Calculated properties

In2GaN2As in P3m1; PET-OMat-S (machine-learned potential); formation energy from the elements: 0.05 eV per atom